Simulation summary

PBEsol run on NaBrF2 (P63/mmc), at 8 GPa (remark: without LO-TO splitting) finished: highest phonon wavenumber at q = 0 (without LO–TO splitting) = 575 cm⁻¹
PBEsol run on ZnIn2SnO6 (R3) (remark: without LO-TO splitting) finished: highest phonon wavenumber at q = 0 (without LO–TO splitting) = 609 cm⁻¹